{"formula": "splitting of a free WF₄Cl molecule into neutral WF₄ and Cl fragments", "xc": "r2SCAN-D4//ωB97X-D3(BJ)", "remark": "not checked against measurements", "BDE(0 K) [eV]": 3.49}
{"formula": "splitting of a free ZnI₂ molecule into neutral ZnI and I fragments", "xc": "ωB97M-V//ωB97X-D3(BJ)", "remark": "not checked against measurements", "BDE(0 K) [eV]": 3.13}
{"formula": "gas-phase dissociation Nb(NtBu)H → Nb(NtBu) + H", "xc": "r2SCAN-D4//ωB97X-D3(BJ)", "remark": "not checked against measurements", "BDE(0 K) [eV]": 2.76}
{"formula": "gas-phase dissociation MeCN → CMe + N", "case": "parent molecule: acetonitrile", "xc": "CCSD(T)//ωB97X-D3(BJ)", "remark": "not checked against measurements", "BDE(0 K) [eV]": 9.14}
{"formula": "gas-phase dissociation AlH2(NHMe) → AlH(NHMe) + H", "xc": "ωB97M-V//ωB97X-D3(BJ)", "remark": "not checked against measurements", "BDE(0 K) [eV]": 3.72}
{"formula": "the gas-phase dissociation NO3 → NO2 + O", "case": "parent molecule: the neutral radical of the nitrato ligand", "xc": "r2SCAN-D4//ωB97X-D3(BJ)", "remark": "not checked against measurements", "BDE(0 K) [eV]": 2.47}
{"formula": "the gas-phase dissociation TeOF3 → TeOF2 + F", "xc": "r2SCAN-D4//ωB97X-D3(BJ)", "remark": "not checked against measurements", "BDE(0 K) [eV]": 2.07}
{"formula": "splitting of a free SbFCl molecule into neutral SbCl and F fragments", "xc": "r2SCAN-D4//ωB97X-D3(BJ)", "remark": "not checked against measurements", "BDE(0 K) [eV]": 4.38}
{"formula": "the gas-phase dissociation Ge(NH2)4 → Ge(NH2)3 + NH2", "xc": "PBE0-D3(BJ)//ωB97X-D3(BJ)", "remark": "not checked against measurements", "BDE(0 K) [eV]": 3.61}
{"formula": "the gas-phase dissociation GeMe2(NH2)2 → GeMe2(NH2) + NH2", "xc": "B2GP-PLYP-D3(BJ)//ωB97X-D3(BJ)", "remark": "not checked against measurements", "BDE(0 K) [eV]": 3.71}
{"formula": "gas-phase dissociation AlMe2(NH3) → AlMe2 + NH3", "xc": "CCSD(T)//ωB97X-D3(BJ)", "remark": "not checked against measurements", "BDE(0 K) [eV]": 0.87}
{"formula": "gas-phase dissociation InEt2Cl → InEtCl + C2H5", "xc": "ωB97M-V//ωB97X-D3(BJ)", "remark": "not checked against measurements", "BDE(0 K) [eV]": 2.41}